Calculations on Al2BiSb (I-42d) with r²SCAN+rVV10 yield a formation energy from the elements of -0.10 eV atom⁻¹.
Calculations on AlSi$_{2}$S (P$\bar{3}$m1) with r2SCAN meta-GGA yield a B$_{0}$ of 36 GPa.
With r²SCAN+rVV10, we obtain for La4Se (P4/nmm) a density of 5.82 g cm⁻³, an energy relative to the most stable decomposition products of 77 meV/atom, an E$_{coh}$ of 4.76 eV atom⁻¹ and a density of states at the Fermi energy of 0.68 per eV per atom.
With r2SCAN meta-GGA, we obtain for Y2PdGa (Imma) a B$_{0}$ of 80 GPa.
With r2SCAN meta-GGA, we obtain for Zr$_{2}$Ni$_{2}$Cu$_{5}$ (C2/m) a B$_{0}$ of 164 GPa.
Calculations on Nb31VGe15B (Cm) with r2SCAN meta-GGA yield a formation energy from the elements of -0.50 eV atom⁻¹.
Calculations on a neutral O-site vacancy in Li$_{12}$BiNb$_{3}$O$_{16}$ (R3m) with r2SCAN meta-GGA yield a change in net magnetic moment per vacancy of 0.00 Bohr magnetons.
With GW (G0W0@r²SCAN), we obtain for Tl$_{2}$SrO$_{2}$ (R$\bar{3}$m) (start: r²SCAN) a calculated electronic band gap of 2.64 eV.